DFT results

oxygen vacancy with 2 incorporated hydrogen atoms near the interface of amorphous HfO2 on amorphous SiO2, 2.0 Å into the a-HfO2 from interface 1 by HISS (remark: one site in one model; shallow levels aren't counted; the passivant doesn't stay bonded at the defect; the defect moves or rebonds away from this site) => stable charge state at the a-HfO2 VBM 4 e, charge state of lowest formation energy at the conduction band minimum of amorphous HfO2 0.00 e
interstitial O near the interface of amorphous HfO2 on amorphous Al2O3, 1.5 Å into the amorphous Al2O3 from interface 1, bonded to 2 O at charge +2, bonded to 2 Al + 1 Hf at charge -2 by HISS (remark: one site in one model; shallow levels aren't counted) => stable charge state at the a-HfO2 VBM 2 e, charge state of lowest formation energy at the conduction band minimum of amorphous HfO2 -2 e